Computed values

| Compound | System | Functional | Remark | Core-level Ni 2p3/2 binding-energy shift (relative to the substrate's own line) [eV] |
|---|---|---|---|---|
| bare NiSi(010), in the setting Pnma, whose b is the shortest axis | surface Ni atom (bonded to 4 Si, and to O of the adsorbate; 0.1 Å above the adsorbate-free surface's top heavy atom) beside intact adsorbed RuO4, coverage 0.89 per nm² | PBEsol ΔSCF on r²SCAN+rVV10 geometries | its lab check passed, but had no case like this; the thin slab distorts; the surface is metastable, as it has a lower form; partly dissociated, with a bond stretched by over 18%; at best metastable, as a reacted form is lower | -0.39 |